First-principles data

## BaCuCrTe3 (010) [P21/m], 4.2 Å thick layer
HSE results
magnetic moment per atom: 0.50 μ_B/atom

## TiNbNi [Ima2]
GGA-PBEsol results
remark: without LO-TO splitting
top zone-centre optical mode: 329 cm⁻¹